| Crystal | Symmetry | System | Theory | Remark | Result |
|---|---|---|---|---|---|
| TeS2 | C2 | - | evGW0@r²SCAN | - | computed band-gap energy 2.0 eV |
| Ta3Mo | Pmma | - | WC | doubtful: it includes the strain energy of another functional's geometry | enthalpy of formation -0.1 eV per atom |
| ordered Mg2In2.5Ga0.5 | - | (001)-oriented film, film thickness ~14 Å, plane indexed on the ordered lattice, Pb replacing the outermost In atoms | HSE06 | - | mean density of states in a window of roughly ±0.2 eV centred on EF 0.375 states/eV per atom |
| Co2RhPd12 | C2/m | - | HSE06 | doubtful: it includes the strain energy of another functional's geometry | energy of mixing ΔE_mix (reference states: RhPd4 and CoPd4, both in space group R-3m) -37.15 meV per atom |
| InBiS | C2/m | 2D sheet, thickness 1 layer | rVV10 | - | ionization potential (IP) 4.9 eV |
| AgCuIn2Se4 | I-42m | (100) slab, thickness t = 11.8 Å | HLE16 | - | ionization potential (IP) 6.8 eV |
| Ca4AuSnN2 | Amm2 | (010) slab, thickness t = 7.0 Å | HSEsol | - | computed band-gap energy 0.0 eV |
| Hf2Mn3Ga | R-3m | Zr replacing Hf (Zr(Hf)), 1/8 substitution | HSE06 | - | energy of substitution 0.0 eV |